Computed values

1. SiO2 on the polar faces of GaN, N atom (bonded to 4 Ga at 1.88 to 1.98 Å; 2.8 Å from the defect's centre; 1.4 Å into the GaN from the interface at the Ga face (0001) of GaN) at an O vacancy with added F (charge +1; 1.0 Å into the amorphous SiO2 from the interface at the Ga face (0001) of GaN) in a stack: HSE06 (remark: one small model of the interface) intrinsic-atomic-orbital (IAO) charge of N (ground state) -0.87 e